At the harmonic transition-state theory on RPBE//rev-vdW-DF2 level, the reaction SiHBr2* → SiHBr* + Br* on Si-terminated HfSi(210) (axes b < c < a) shows a decadic logarithm of the forward rate coefficient in s⁻¹ at 200 °C of 11.9, a decadic logarithm of the forward rate coefficient in s⁻¹ at 300 °C of 12.0, a decadic logarithm of the forward rate coefficient in s⁻¹ at 400 °C of 12.1 and a common logarithm of the rate constant of the back reaction in s⁻¹ per site, at 300 °C and unit coverages of 9.3. According to r2SCAN+rVV10, a surface W atom (bonded to 10 W, and to 2 Cl of the adsorbate; 0.1 Å above the adsorbate-free surface's top heavy atom) beside reacted InCl3 (split into In (on W) and 3 × Cl (on W)) on adsorbate-free W (110) facet (adsorbed at an areal density of 0.88/nm²) (remark: other products may be lower) has a W-W bond length (min) of 2.72 Å, a longest W–W bond length of 3.19 Å, a closest W–Cl contact distance to the adsorbate of 2.59 Å and a longest W–Cl bond length to the adsorbate of 2.64 Å. At the r²SCAN level, an O atom (bonded to 3 Ga; 2.78 Å from the defect) at an O vacancy (charge 0; the missing O was bonded to 2 Ga; nearest metals Ga at 1.4 Å, Ga at 1.6 Å, Ga at 2.7 Å, Ga at 3.6 Å and Ga at 3.6 Å) in amorphous Ga2O3 (remark: such values missed their lab check; a learned potential made the glass) shows a ¹⁷O C_Q of 6.60 MHz and a η (EFG) of 0.21. According to r²SCAN, interstitial F in amorphous In-Ga-Zn oxide (In:Ga:Zn = 3:1:2) (at a site where it rests at charge -1 as a fluoride ion, with F bonded to In at 2.18 Å, Ga at 2.32 Å, In at 2.34 Å, Zn at 2.50 Å, Fermi level at the conduction band minimum, against ½F2) (remark: a learned potential made the glass; not checked against measurements; one site in one model) has a formation energy of the defect in the -1 charge state of -2.78 eV. At the r²SCAN level, orthorhombic NiAl3 (Pnma, no. 62) (D0_11 (Fe3C-type), axes ordered c < a < b, [100] tensile loading, lateral stresses relaxed to zero) shows a ΔV/V_0 at 1% tensile strain of 0.5 %, a ΔV/V_0 at 2.5% tensile strain of 1.2 %, a ΔV/V_0 at 5% tensile strain of 2.5 %, a ΔV/V_0 at 7.5% tensile strain of 3.7 %, a ΔV/V_0 at 10% tensile strain of 4.7 % and a ΔV/V_0 at 12.5% tensile strain of 5.5 %. According to PBEsol on r2SCAN geometries, Ti_Mo substitutional defect in amorphous Mo2C (mean across local environments, one per site) (remark: not checked against measurements; a learned potential made the glass; sites were chosen for an easy hop of the host's atom) has a binding energy to a neighboring Mo vacancy (positive = attractive) of 0.07 eV, a vacancy-mediated migration barrier into an adjacent Mo vacancy of 0.59 eV and a vacancy-assisted diffusion activation energy measured from the Mo self-diffusion value (difference of migration barriers, less the binding to the vacancy) of -0.47 eV. According to RPBE, F at the Cu(111)/Ta-terminated rock-salt TaN(111) coincidence interface (solute coverage 1 atom per 0.72 nm², 13:9 coincidence cell, 13.9° rotation, TaN strained -2.3% and -2.3%) (remark: the same calculation in r2SCAN missed its lab check; an idealized interface, with no sites tried inside the TaN; the partner has distorted; the conductor would break within itself first) has a free-surface minus interface segregation energy per solute atom (Rice-Wang, negative = embrittling), with the solute on the Cu fracture surface of -0.75 eV. According to PBEsol on HSE06 geometries, vanadium at the Si position adjacent to a C vacancy defect in 4H-SiC (4H polytype, charge +2, spin 1/2, on the hexagonal site of C and the quasi-cubic site of Si, about Cs symmetry, nucleus: Si with 4 C at 1.87 to 1.89 Å, 3.11 Å from the atom with the most spin, mean of 2 alike) has a net spin within the atom's Voronoi cell of 0.007 electrons. At the HSE06 + one-dimensional multiphonon theory level, C at the Si position adjacent to Ge at the Si position in β-Si3N4 (P6_3/m, no. 176) (net spin moment: 0 μB for charge 0, 1 μB for charge -1, metastable defect configuration for charge 0) (remark: from an extrapolated curve; such values missed their lab check badly, and real capture can be far faster) shows a direct NMP electron capture cross section, 300 K, charge state 0 of 2.7e-15 cm², a direct NMP electron capture cross section, 150 K, charge state 0 of 3.5e-15 cm², a direct NMP electron capture cross section, 450 K, charge state 0 of 2.5e-15 cm², an electron capture coefficient C_n at 300 K by direct multiphonon capture, initial charge state 0 of 3.8e-08 cm³/s and an activation energy of the electron capture cross-section near 300 K, charge state 0 of -0.01 eV. At the harmonic transition-state theory on RPBE//rev-vdW-DF2 level, H2O2* → OOH* + H* on Rh(111) precovered with 1.3 hfac nm⁻² (1.57 nm² cell, hfac: hexafluoroacetylacetonate) (remark: any barrier to entering the layer is left out; only an estimate, as no saddle converged; may be too fast, as any rise to the separated fragments isn't counted; a reactant or product has no intact minimum) shows a common logarithm of the reaction probability per surface collision from the gas phase at 300 °C, layer blocking not included of -9.7. At the HSE06 on r2SCAN geometries level, an O atom (bonded to 1 Ga and 2 Zn at 1.83 to 1.94 Å) in gallium zinc oxide (amorphous, 1 Ga per 2 Zn) (defect-free, melt-quenched sample 3) (remark: such values missed their lab check; a learned potential made the glass) shows a ¹⁷O C_Q of 4.42 MHz. According to PBEsol on HSE06 geometries, Ca at the Hf position adjacent to Zr at the Hf position in monoclinic HfO2 (P2_1/c, no. 14) (charge -1, spin 1/2, about C1 symmetry, nucleus: Hf with 7 O at 1.97 to 2.27 Å, 2.12 Å from the atom with the most spin) (remark: this charge is never the stable one) has a net spin within the atom's Voronoi cell of -0.008 electrons.